Calculated properties

At the r2SCAN+rVV10 level, PbI2 on SnS2 shows a binding energy between the layers of 9.93 meV/Å^2, an interlayer spacing of 3.57 Å and a dipole-induced potential step at the interface of -0.0451 eV.
At the r2SCAN+rVV10 level, GaS on ZrNI shows a binding energy between the layers of 13.8 meV/Å^2, an interlayer spacing of 3.67 Å and a dipole-induced potential step at the interface of 0.0185 eV.
According to r2SCAN+rVV10, a WSTe/ZrS₂ van der Waals heterostructure (remark: unreliable, as it has next to no gap) has a binding energy between the layers of 16.9 meV/Å^2, an interlayer spacing of 3.58 Å and a dipole-induced potential step at the interface of -0.683 eV.
According to r2SCAN+rVV10, a BiOBr/MoS₂ van der Waals heterostructure has a binding energy between the layers of 13.9 meV/Å^2, an interlayer spacing of 3.40 Å and a dipole-induced potential step at the interface of -0.0752 eV.
At the r2SCAN+rVV10 level, an InOBr/BiTeI van der Waals heterostructure shows a binding energy between the layers of 9.33 meV/Å^2, an interlayer spacing of 3.58 Å and a dipole-induced potential step at the interface of 0.0126 eV.
At the r2SCAN+rVV10 level, ZrSeS on WSTe (remark: unreliable, as it has next to no gap) shows a binding energy between the layers of 16.6 meV/Å^2, an interlayer spacing of 3.58 Å and a dipole-induced potential step at the interface of 0.595 eV.
According to r2SCAN+rVV10, a ZrSe₂/Sb₂Te₃ van der Waals heterostructure has a binding energy between the layers of 14.9 meV/Å^2, an interlayer spacing of 3.47 Å and a dipole-induced potential step at the interface of 0.209 eV.
At the r2SCAN+rVV10 level, a MgCl₂/GaTe van der Waals heterostructure shows a binding energy between the layers of 9.39 meV/Å^2, an interlayer spacing of 3.61 Å and a dipole-induced potential step at the interface of -0.120 eV.
At the r2SCAN+rVV10 level, a MgCl₂/HfS₃ van der Waals heterostructure shows a binding energy between the layers of 11.5 meV/Å^2, an interlayer spacing of 3.55 Å and a dipole-induced potential step at the interface of -0.0296 eV.
According to r2SCAN+rVV10, a PtTeSe/MoTeSe van der Waals heterostructure has a binding energy between the layers of 16.4 meV/Å^2, an interlayer spacing of 3.43 Å and a dipole-induced potential step at the interface of 0.0905 eV.
At the r2SCAN+rVV10 level, an YOI/SnS van der Waals heterostructure shows a binding energy between the layers of 13.2 meV/Å^2, an interlayer spacing of 3.66 Å and a dipole-induced potential step at the interface of -0.155 eV.
According to r2SCAN+rVV10, a WSi₂N₄/ZrS₃ van der Waals heterostructure has a binding energy between the layers of 19.4 meV/Å^2, an interlayer spacing of 3.30 Å and a dipole-induced potential step at the interface of -0.0992 eV.
At the r2SCAN+rVV10 level, a PtTe₂/WS₂ van der Waals heterostructure shows a binding energy between the layers of 15.9 meV/Å^2, an interlayer spacing of 3.60 Å and a dipole-induced potential step at the interface of -0.0335 eV.
According to r2SCAN+rVV10, a WSe₂/ZrNCl van der Waals heterostructure has a binding energy between the layers of 14.5 meV/Å^2, an interlayer spacing of 3.49 Å and a dipole-induced potential step at the interface of 0.0637 eV.
At the r2SCAN+rVV10 level, a MoS₂/PtSe₂ van der Waals heterostructure shows a binding energy between the layers of 16.0 meV/Å^2, an interlayer spacing of 3.40 Å and a dipole-induced potential step at the interface of 0.0261 eV.
According to r2SCAN+rVV10, a WS₂/PtSeS van der Waals heterostructure has a binding energy between the layers of 16.3 meV/Å^2, an interlayer spacing of 3.33 Å and a dipole-induced potential step at the interface of -0.0815 eV.